Simulation summary

TaTi2O6 in P-31c; DFT (r2SCAN); net magnetic moment μ: 0.11 μ_B/atom
Ba1 Fe2 O5 Sm1 in P4/mmm; DFT (r2SCAN); net magnetic moment μ: 1.58 μ_B/atom
Ag1 Cu2 Ni3 in P-3m1, at the lattice parameters of CoNi3Cu2; DFT (r2SCAN); net magnetic moment μ: 0.20 μ_B/atom
Fe3 Mn1 Ni8 in Fmmm, strained +3% in shear between [001] and [010]; EV93; net magnetic moment μ: 1.38 μ_B/atom
Fe1 Sc2 Sn2 Tl4 in I4/mmm; hybrid DFT (HSE06) (remark: doubtful: it relaxed to a cell whose proportions differ from the given one's by over 8%); net magnetic moment μ: 0.29 μ_B/atom
Co5 Si1 in Cmmm, ferromagnetic; DFT-PBEsol; net magnetic moment μ: 0.93 μ_B/atom
Co7 Ru1 in Pmmm; DFT-PBEsol; net magnetic moment μ: 1.35 μ_B/atom
manganese distannide in I4/mcm, uniaxial strain ε = +0.8% along [001]; SCAN; net magnetic moment μ: 0.81 μ_B/atom